Formula & Space group & Theory & Remark & Bulk modulus [GPa] \\
\hline
Be4Zn4S5Se3 & P3m1, trigonal & PET-MAD-S 1.6 (machine-learned potential) & - & 77 \\
Cd3Pt4Cu & I4/mmm, tetragonal & DFT (PBEsol) & - & 181 \\
Ta4Al3 & P6/mmm, hexagonal & DFT (PBEsol) & - & 181 \\
Sn2GeSi5 & Cmm2, orthorhombic & DFT (PBEsol) & - & 73 \\
Ti2Pd2GeSi & R3m, rhombohedral & B3LYP & - & 141 \\
SnPbSi2O8 & Cmm2, orthorhombic & DFT (PBEsol) & - & 209 \\
Au3AgCu2 & P4/mmm, tetragonal & EAM (force field) & - & 131 \\
VTi3Si2Ge2 & Pm, monoclinic & SevenNet-0 (machine-learned potential) & - & 129 \\
ScZn2SbSO5 & P1, triclinic & DFT (PBEsol) & - & 149 \\
BaHBrCl & Pm, monoclinic & DFT (PBEsol) & - & 30 \\
Mg2AuGaSe4 & I-42m, tetragonal & DFT (PBEsol) & - & 56 \\
SrNiBr6 & R-3m, rhombohedral & HSE06 hybrid DFT & doubtful: it relaxed to a cell whose proportions differ from the given one's by over 8% & 5 \\